Computed values

Compound	Symmetry	Case	Theory	Remark	Result
SrZrTeO6	P312	-	PBEsol	-	min. optical phonon freq. at Γ (imag. as negative) 85.21 1/cm; average electronic part of the relative permittivity 3.705; optical absorption threshold at 10 per micron 3.860 eV; R(589 nm) 12.23 %; refractive index n (λ = 589 nm) 2.076; k (589 nm) 0.000
WAl$_2$Mo$_2$C$_5$	R3m, #160	-	r2SCAN	-	ρ 8.041 g/cm3; average nearest-neighbor distance 2.137 Å; unit-cell parameter a 3.044 Å; lattice constant c 37.81 Å; mean distance between the aluminum site and the 6 closest atoms 2.163 Å
C$_6$H$_{16}$O$_{14}$	P-1, #2	-1.5% biaxial strain parallel to (001), zero out-of-plane strain	rVV10	-	average nearest-neighbor distance 1.063 Å; minimum first-shell coordination distance d$_{min}$ of H 0.984 Å; longest H–X distance (X = first-shell neighbor) 1.017 Å
ScTiPd$_6$	P4/mmm, #123	-1% (001) biaxial strain	PBEsol	-	average volume per atom 14.7 Å³ per atom
Ag4CuIn5	P3m1	-	PET-OMat-S (machine-learned potential)	-	formation energy 0.05 eV/atom
ZnInSbSe	R3m, #160	-	LDA	-	DOS near E$_F$ (about ±0.2 eV) 0.057 states/eV per atom
Ge7Se6Te	C2/m	-	WC	-	average volume per atom 23.0 Å³ per atom
Hf$_8$Pt	I4/mmm, #139	-	PBEsol	-	min. optical phonon freq. at Γ (imag. as negative) -47.07 1/cm
CsScH2P2O8	P21/c	+3% uniaxial strain along [100]	PBEsol	-	ε$_s$ 9.0
Sc$_2$NiIn$_8$	P4/mmm, #123	-	LDA	-	DOS near E$_F$ (about ±0.4 eV) 0.438 states/eV per atom
ordered Cd$_{0.4}$Hg$_{0.6}$Te	I-4m2, #119	-	LDA	-	average volume per atom 33.4 Å³ per atom
TiPtTe$_4$	P2/m, #10	1 GPa	rev-vdW-DF2	-	average volume per atom 26.0 Å³ per atom
Mn$_4$VPtC$_2$	Immm, #71	-	mBEEF	doubtful: it includes the strain energy of another functional's geometry	formation energy 0.02 eV/atom
Ti$_2$Ru$_7$	Fmmm, #69	in the Ti$_2$Co$_7$ lattice	r2SCAN+rVV10	-	DOS near E$_F$ (about ±0.2 eV) 0.962 states/eV per atom
SiSe$_2$	P-3m1, #164	-	HISS	doubtful: it includes the strain energy of another functional's geometry	relative energy E$_{rel}$ (reference: C2221 structure) 37.89 meV/atom
In5N3Sb2	R3m	-	MACE-MPA-0 (machine-learned potential)	without LO-TO splitting	top zone-centre optical mode 537 1/cm